Computed values

With r2SCAN meta-GGA, we obtain for ordered Ti₇Ta₀.₅Nb₀.₅ (Amm2, #38) a calculated band gap with SOC of 0.00 eV. With r2SCAN with spin–orbit coupling, we obtain for MoO(P₂O₇) (Pnma, #62) a spin splitting of the valence band of 0.00 meV, a spin-splitting coefficient α_VB of 0.00 eV Å, a CB spin splitting of 0.00 meV and a conduction-band spin-splitting coefficient α of 0.00 eV Å. Calculations on SrIn2UBr8 (P-1) with r2SCAN+U yield an electron effective mass m* of 38.00 m_e. With r2SCAN+rVV10 shifted to the HSE06 gap, we obtain for ordered Hg₀.₇₅Zn₀.₂₅Cl₂ (R3̄m, #166) an ordinary refractive index at 589 nm of 2.07 and a refractive index along the c axis at 589 nm of 2.00. With r2SCAN+rVV10, we obtain for C₂₆H₂₂MnN₁₂ (P1̄, #2) a total magnetic moment per atom of 0.08 μB per atom. Calculations on CsRb₂InSb₂ (Ibam, #72) with r2SCAN+rVV10 yield a Cs 5p electron count per atom (filled states) of 6.0, a VBM-referenced center of mass of the occupied Cs 5p partial DOS of -9.82 eV, a Rb 4p electron count per atom (filled states) of 6.0, a VBM-referenced center of mass of the occupied Rb 4p partial DOS of -12.10 eV, an In 5s electron count per atom (filled states) of 1.2 and a VBM-referenced center of mass of the occupied In 5s partial DOS of -5.23 eV. With r2SCAN with spin–orbit coupling, we obtain for ordered MnSb₀.₅As₀.₅ (P6̄m2, #187) a magnetocrystalline anisotropy energy per unit volume of -0.54 MJ/m³, a magnetic anisotropy ΔE of -0.13 meV per magnetic atom and a spin-only saturation magnetization μ₀M_s of 1.11 T. With r2SCAN meta-GGA, we obtain for Ti₃V₃Au₂ (R32, #155) a total magnetic moment per atom of 0.00 μB per atom. Calculations on ScZn₂Al₂ (I4/mmm, #139) with r2SCAN meta-GGA (remark: metallic, and in good metals electrons carry most of the heat) yield a bulk-to-shear modulus ratio of 1.63, a compressional wave velocity of 6.10 km s⁻¹, a transverse sound velocity of 3.54 km s⁻¹, an average elastic wave velocity v_m of 3.93 km s⁻¹, a Θ_D of 455 K and a lower limit of lattice thermal conductivity of 1.1 W/m·K. Calculations on Pd₂PtBi₄ (C2/m, #12) with r2SCAN+rVV10 yield a real part ε_1 of the complex permittivity for 633 nm light of -17 and an imaginary part of the relative permittivity at 633 nm of 21. With r2SCAN meta-GGA, we obtain for Rh₂Zn₂Al₇ (C2/m, #12) a maximum ρλ over the transport axes of 25.3 ×10⁻¹⁶ Ω m². With r2SCAN meta-GGA, we obtain for NaRh6Si4 (P-6m2) an atomic volume of 14.2 Å³ per atom.